α-alumina, Cr$_{Al}$ defect, charge state -1, total spin 2, approximate point group C1; HSE06; spin population summed over all Al atoms 0.04 electrons; spin population summed over all Cr atoms 3.64 electrons; spin population summed over all O atoms 0.33 electrons